DFT results

When Ta4IrRhNi16 in P-1 is calculated with HSE06, the Ta2RhNi8–Ta2IrNi8 mixing energy (C2/m endmembers as reference) is -0.163 meV/atom.